Calculated properties

formula; space group; system; theory; remark; result
niobium cobalt telluride NbCo₃Te₄; P4̄3m, #215; -; SG4; without LO-TO splitting; ω_max(Γ) 267 cm⁻¹
TaMoRuNi5; Pmm2; -; PBEsol; -; E_form -0.15 eV/atom
PtZr₃S₆Se₂; R3̄m, #166; -0.8% uniaxial strain along [0001]; HSE06; -; calculated VBM–CBM gap 0.99 eV
C₁₀H₄F₂O₂S; Pnma, #62; at 3 GPa; r2SCAN+D3(BJ); -; electron effective mass m* 2.10 m_e